First-principles data

1. HgBe4SSe4 (space group R3m): DFT-r2SCAN reciprocal of the direction-averaged inverse hole effective mass 0.505 m_e
2. rhombohedral B6P (space group R-3m), pressure: 15 GPa: DFT-PBEsol (remark: doubtful) reciprocal of the direction-averaged inverse hole effective mass 0.742 m_e
3. orthorhombic CsI4KPd (space group Pmmm): WC (remark: doubtful) reciprocal of the direction-averaged inverse hole effective mass 0.912 m_e
4. rhombohedral Sc2SnTe4 (space group R-3m): rVV10 reciprocal of the direction-averaged inverse hole effective mass 0.538 m_e